{"formula": "a-In–Ga–Zn–O with cation ratio In:Ga:Zn = 2:1:3", "case": "Zn atom (neighbours O at 1.85, 1.95 and 2.01 Å; nearest metal Zn at 3.03 Å; 3.72 Å from the defect) at an O vacancy holding one H (charge 0; as H on metal; the missing O was bonded to 3 In and 1 Zn; nearest metals In at 2.0 Å, In at 2.1 Å, Zn at 2.4 Å, Zn at 3.2 Å and Zn at 3.2 Å)", "xc": "LAK on r2SCAN geometries", "remark": "a learned potential made the glass; it may ionize in a larger cell; this form is never the stable one in HSE06", "net s spin on the atom (in its PAW sphere) [electrons]": 0.030, "net p spin on the atom (in its PAW sphere) [electrons]": 0.035, "net d spin on the atom (in its PAW sphere) [electrons]": 0.013}
{"formula": "amorphous InGaZnO4", "case": "O atom (neighbours In at 2.13 Å (which has 5 O), Ga at 2.17 Å (5 O), In at 2.21 Å (5 O), In at 2.25 Å (6 O); 2.35 Å from the defect) at an O vacancy (charge +2; the missing O was bonded to 3 In and 1 Zn; nearest metals In at 2.2 Å, In at 2.4 Å, Zn at 2.5 Å, In at 2.5 Å and Zn at 3.1 Å)", "xc": "HSE06 ΔSCF on r2SCAN geometries", "remark": "not checked against measurements; a learned potential made the glass; without the cell's charged background, about 0.2 eV higher per unit of positive charge", "core-level O 1s binding-energy shift (relative to its element's mean in the defect-free film) [eV]": 0.38}
{"formula": "Rh(CO)4* → Rh(CO)3* + CO* on Rh(111)", "xc": "harmonic transition-state theory on RPBE//rev-vdW-DF2", "remark": "a ligand is bound by another atom than usual; no saddle, as the path falls straight to the products", "log10 of the forward rate constant in s⁻¹ (200 °C)": 13.0, "log10 of the forward rate constant in s⁻¹ (300 °C)": 13.1, "log10 of the forward rate constant in s⁻¹ (400 °C)": 13.0}
{"formula": "Ir(111), with a quarter layer of O in fcc hollows (2×2)", "case": "surface O atom (bonded to Ir, and to C of the adsorbate; 0.8 Å above the adsorbate-free surface's top heavy atom) beside reacted dicobalt hexacarbonyl tert-butylacetylene (split into C10H10Co2O4 (on Ir), CO (on Ir and O) and CO2 (with O from the slab, with no bond to the surface)), coverage 0.98 per nm²", "xc": "r2SCAN ΔSCF on r2SCAN+rVV10 geometries", "remark": "its lab check passed, but had no case like this; other products may be lower", "core-level O 1s binding energy (from the Fermi level, calibrated to one measured line) [eV]": 530.25}